Simulation summary

When the (010) surface of monoclinic Si4C3Ge in Cm, #8 (film 6.4 angstroms in thickness) is calculated with PBEsol (remark: doubtful: it includes the strain energy of another functional's geometry), the surface energy is 1.1 J/m².
We ran PET-OMat-S (machine-learned potential) on the (101) surface of tetragonal ZnZr2 in I4/mmm, #139 (film 15.8 angstroms in thickness) and found that its surface energy is 1.7 J/m².
When the (11-20) surface of InGaAsBi in R3m (13.2 Å film) is calculated with r2SCAN+D4 (remark: doubtful: it includes the strain energy of another functional's geometry), the surface energy is 0.5 J/m².
We ran PBEsol on the (10-10) surface of hexagonal HfN in P63/mmc, #194 (film 5.4 angstroms in thickness) and found that its surface energy is 2.3 J/m².
We ran PBE on the (10-10) surface of trigonal TiNb2CN2 in P-3m1, #164 (film 5.4 angstroms in thickness) and found that its surface energy is 2.3 J/m².
We ran PBE on the (001) surface of rock-salt MgS in Fm-3m, #225 (film 12.9 angstroms in thickness) (remark: doubtful: it includes the strain energy of another functional's geometry) and found that its surface energy is 0.4 J/m².
When the (11-20) surface of hexagonal ThCd2 in P6/mmm, #191 (film 12.6 angstroms in thickness) is calculated with r²SCAN, the surface energy is 1.1 J/m².
We ran PBEsol on the (110) surface of RbNaTiF6 in F-43m (6.0 Å film) (remark: doubtful: it includes the strain energy of another functional's geometry) and found that its surface energy is 0.3 J/m².
When the (11-20) surface of O3-type NaCrS2 in R-3m (3.5 Å film) is calculated with PBEsol, the surface energy is 0.6 J/m².
We ran PET-OMat-S (machine-learned potential) on the (0001) surface of D019 MgCd3 in P63/mmc (10.0 Å film) and found that its surface energy is 0.4 J/m².
We ran r²SCAN on the (0001) surface of WPb2 in P6222 (12.7 Å film) (remark: doubtful: it includes the strain energy of another functional's geometry) and found that its surface energy is 0.5 J/m².
When the (001) surface of orthorhombic W2MoSi6 in Immm, #71 (film 4.8 angstroms in thickness) is calculated with LDA (remark: doubtful: it includes the strain energy of another functional's geometry), the surface energy is 3.1 J/m².
We ran PBEsol on the (311) surface of V in Im-3m (4.1 Å film) (remark: doubtful: it includes the strain energy of another functional's geometry) and found that its surface energy is 3.1 J/m². As measured, V (bcc, Im-3m) has a mean surface energy of 2.5 J/m².
We ran PBEsol on the (100) surface of RhAuPb4 in I422 (7.0 Å film) and found that its surface energy is 0.5 J/m².
When the (100) surface of monoclinic TiNbCu2 in P2/m, #10 (film 14.4 angstroms in thickness) is calculated with SevenNet-l3i5 (machine-learned potential), the surface energy is 1.9 J/m².
When the (100) surface of PdNi4 in C2/m (10.8 Å film) is calculated with PBEsol, the surface energy is 2.3 J/m².